* InAu2Sb (P-6m2, #187), neutral In(Sb), 32-atom cell, from the pure elements: DFT (PBEsol) (remark: doubtful) defect formation energy -0.50 eV